Simulation summary

cubic BN (F-43m) with Zn at 3.12% of the B positions and a dopant density of 2.7 × 10²¹ /cm³, neutral dopants in a periodic supercell, undoped r2SCAN lattice parameters, without SOC | HSE06 on r2SCAN geometries (remark: not checked against measurements; its carriers are neither clearly free nor bound) | CBM energy of the doped crystal relative to the pristine CBM, after alignment at the host cores: 0.108 eV | spectral weight retained by the conduction band edge: 96 % | Zn character of the CBM: 4.4 %
4H-SiC:Mg (P63mc, 1.56% of Si sites, [Mg] = 7.6×10²⁰ cm⁻³), dopants: neutral and periodic, site: quasi-cubic, neighbors: 4 C, lattice: undoped r2SCAN, site symmetry: 3m, SOC: off | r²SCAN (remark: not checked against measurements; another form is close in energy, and other methods may prefer it) | CBM energy of the doped crystal relative to the pristine CBM, after alignment at the host cores: 0.037 eV | spectral weight retained by the conduction band edge: 99 % | Mg character of the CBM: 0.2 % | energy of the minority-spin conduction band edge relative to the majority-spin edge: 0.006 eV
Ca-doped GaN (P63mc, 6.25% of Ga sites substituted, 2.7×10²¹ cm⁻³), neutral dopants in a periodic supercell, undoped r2SCAN lattice parameters, without SOC | LAK on r2SCAN geometries (remark: not checked against measurements) | CBM energy of the doped crystal relative to the pristine CBM, after alignment at the host cores: 0.119 eV | spectral weight retained by the conduction band edge: 94 % | Ca character of the CBM: 0.4 % | energy of the minority-spin conduction band edge relative to the majority-spin edge: 0.034 eV
ZnTe:Sb (F-43m, N_Sb = 2.8×10²⁰ cm⁻³, 1.56% of Te sites), neutral dopant repeated periodically, cell clamped at the dopant-free r2SCAN+rVV10 lattice, SO coupling ignored | LAK on r2SCAN geometries (remark: not checked against measurements; its carriers are neither clearly free nor bound) | CBM energy of the doped crystal relative to the pristine CBM, after alignment at the host cores: 0.027 eV | spectral weight retained by the conduction band edge: 98 % | Sb character of the CBM: 0.4 %
4H-SiC:Be (P63mc, 1.56% of C sites, [Be] = 7.6×10²⁰ cm⁻³), dopants: neutral and periodic, site: quasi-cubic, neighbors: 4 Si, lattice: undoped r2SCAN, site symmetry: 3m, SOC: off | TASK on r2SCAN geometries (remark: not checked against measurements; another form is close in energy, and other methods may prefer it) | CBM energy of the doped crystal relative to the pristine CBM, after alignment at the host cores: 0.068 eV | spectral weight retained by the conduction band edge: 97 % | Be character of the CBM: 0.7 % | energy of the minority-spin conduction band edge relative to the majority-spin edge: 0.034 eV
2H-MoSe2 (P63/mmc) with Mn on 4.17% of the Mo sites (6.7×10²⁰ cm⁻³), bulk layered crystal, periodic array of neutral dopants, at the undoped r2SCAN+rVV10 lattice, site symmetry mm2, no spin-orbit coupling | TASK on r2SCAN+rVV10 geometries (remark: not checked against measurements; another form is close in energy, and other methods may prefer it) | CBM energy of the doped crystal relative to the pristine CBM, after alignment at the host cores: 0.015 eV | spectral weight retained by the conduction band edge: 76 % | Mn character of the CBM: 0.3 % | energy of the minority-spin conduction band edge relative to the majority-spin edge: -0.091 eV